Task: estimate the HSE06 ΔSCF on r²SCAN+rVV10 geometries result for an Al atom (in C3H7AlO; bonded to O, and to 3 O of the surface) of the adsorbed product of the step O-H* + O-AlMe(OiPr)* → (O)2Al(OiPr)* + CH4 (earlier: AlMe2(OiPr) monomer binds at O-H and loses Me as CH4) on amorphous Ta2O5 with 4.7 OH groups/nm² (surface concentration Γ = 0.79 nm⁻²) (remark: not checked against measurements; one small patch, and a learned potential made the glass; the surface is metastable, as it has a lower form; the product may have lower forms).
Answer: core-level Al 2p3/2 binding-energy shift (relative to Al bonded to O and 2 C in gaseous AlMe2(OiPr)) -0.01 eV

Q: What does r²SCAN ΔSCF on r²SCAN+rVV10 geometries give for an Al atom (in C2H6Al; bonded to 2 C, and to 2 O of the surface) of the adsorbed product of the step O-H* + AlMe3 → O-AlMe2* + CH4 on HfO2(-111) (monoclinic, hydroxylated, 2.3 terminal OH nm⁻² + 2.3 bridging OH nm⁻²) (surface concentration Γ = 0.76 nm⁻²) (remark: not checked against measurements; the product may have lower forms)?
A: The core-level Al 2p3/2 binding-energy shift (relative to Al bonded to 3 C in gaseous AlMe3) is -1.26 eV, the initial-state part of the Al 2p3/2 shift (relative to Al bonded to 3 C in gaseous AlMe3) is 0.01 eV and the final-state (screening) part of the Al 2p3/2 shift (relative to Al bonded to 3 C in gaseous AlMe3) is -1.27 eV.